Computed values

With optB88-vdW//rev-vdW-DF2, we obtain for the reaction between AlI3 and Ni(tmeda)Cl2 giving AlClI3 and Ni(tmeda)Cl on the Al/Ni-terminated (110) facet of NiAl (all species adsorbed) (tmeda: tetramethylethylenediamine) (remark: this method puts whole depositions too far uphill; an adsorbate has partly split) a ΔE of reaction with adsorbates at infinite separation of -1.25 eV.
With r2SCAN+rVV10//rev-vdW-DF2, we obtain for the reaction MoO2(acac)2* + O* → MoO2(CH3C(O)CC(CH3)O)(acac)* + OH* on Mo(110) (acac: acetylacetonate) (remark: this method puts whole depositions too far uphill; close to its periodic image, so may depend on the cell's size) a ΔE of reaction with adsorbates at infinite separation of -0.19 eV.
Calculations on *CH2CH(CH)O → *CH2CH(C)O + *H over Rh(211) with optB88-vdW//rev-vdW-DF2 (remark: not checked against measurements) yield a ΔE of reaction with adsorbates at infinite separation of -0.36 eV.
Calculations on *CH3C(C)C(C)CH2 → *CH2C(C)C(C)CH2 + *H over Ru(10-15) with RPBE//rev-vdW-DF2 (remark: not checked against measurements) yield a ΔE of reaction with adsorbates at infinite separation of 0.11 eV.
With rev-vdW-DF2//r2SCAN+rVV10, we obtain for the reaction N-H* + Ru(cymene)(chd) → N-Ru(cymene)(chd·H)* (Ru(cymene)(chd) = (1,3-cyclohexadiene)(p-cymene)ruthenium) on a-Si3N4 with an areal density of 4.3 per nm² for NH2 and 4.3 per nm² for NH (simulation cell cross-section 1.16 nm²) (remark: not checked against measurements; its edge-sharing tetrahedra may be unusually reactive; one patch of a glass that a learned potential made; the slab has a lower form) a reaction energy with the products still adsorbed, referenced to the separated reactants of -0.07 eV.
Calculations on the reaction Al-O + NH3 → Al-NH2 + H-O of one molecule with one Al-O bond in amorphous Al2O3 (at one 1.75 Å bond picked for a low product, with the attacked Al bonded to 4 O, and the leaving O to 2 Al at an angle of 141° to the bond) with rev-vdW-DF2 on r2SCAN+rVV10 geometries (remark: the same calculation in r2SCAN+rVV10 missed its lab check on reaction energies; a learned potential made the glass; other bonds change too; the search is unsure in glasses with a metal; the molecule splits at another bond first; the attacked bond doesn't fully break) yield an overall reaction energy from the free gas molecule and guest-free glass to the product (negative if downhill) of 0.27 eV.
Calculations on the reaction Ti(CH3CH(CH2)CH3)F3* → Ti(CH3C(CH2)CH3)F3* + H* on Al-terminated γ-TiAl(110) with r2SCAN+rVV10//rev-vdW-DF2 (remark: this method puts whole depositions too far uphill; the slab's lower magnetic state isn't used) yield a ΔE of reaction with adsorbates at infinite separation of 0.19 eV.
Calculations on *NH2NH → *NH2N + *H over Cu(111) with RPBE//rev-vdW-DF2 (remark: not checked against measurements) yield a ΔE of reaction with adsorbates at infinite separation of 0.52 eV.